DFT results

DD-PBE0 on HSE06 geometries predicts that the Rh(i) defect in 4H-SiC (4H polytype, charge +2, spin 1/2, about Cs symmetry, nucleus: Si with 4 C at 1.86 to 1.88 Å, 4.05 Å from the atom with the most spin) (remark: the isotropic part lacks core polarization) has a Fermi-contact hyperfine coupling a for silicon-29 of -55.5 MHz and an A_dip(²⁹Si) (A∥ = A_iso + 2A_dip) of -7.79 MHz.